DFT results

r2SCAN with HSE06 band edges predicts that Ni2Si on Ga2AsSb(001) (remark: this method failed a lab check: a barrier's change between two contacts on one III–V crystal; this method failed a lab check: a barrier's change between two nitrides or other such compounds on Si or Ge) has an electron barrier of 0.19 eV and a hole barrier of 0.22 eV. r2SCAN with HSE06 band edges predicts that Ti2AlC on GaN(000-1) (remark: this method failed its lab check) has an electron barrier of 0.45 eV and a hole barrier of 2.70 eV. r2SCAN+rVV10 with HSE06 band edges gives h-BN monolayer contacted by Ti(0001) an electron barrier of 1.80 eV and a hole barrier of 3.821 eV. r2SCAN with hybrid band edges gives MoTe2 monolayer covered by a-GaO1.29N0.14 (remark: a learned potential made the glass; this method failed its lab check) an electron barrier of -0.488 eV and a hole barrier of 3.404 eV. r2SCAN with HSE06 band edges predicts that ScAu on SiGe(110) (remark: this method failed its lab check) has an electron barrier of 0.49 eV and a hole barrier of 0.54 eV. r2SCAN with HSE06 band edges gives ReB2 on SiGe(001) (remark: this method failed its lab check) an electron barrier of 0.72 eV and a hole barrier of 0.31 eV. r2SCAN with HSE06 band edges predicts that Er on InAlAs2(001) (remark: this method failed a lab check: a barrier's change between two contacts on one III–V crystal; this method failed a lab check: a barrier's change between two nitrides or other such compounds on Si or Ge; 4f levels left out) has an electron barrier of 0.70 eV and a hole barrier of 0.66 eV. r2SCAN+rVV10 with HSE06 band edges gives hexagonal TaSi2(10-10) on top of rhombohedral NaInS2(10-14) (remark: this method failed a lab check: a barrier's change between two metals on one substrate) an electron barrier of 0.50 eV and a hole barrier of 2.30 eV.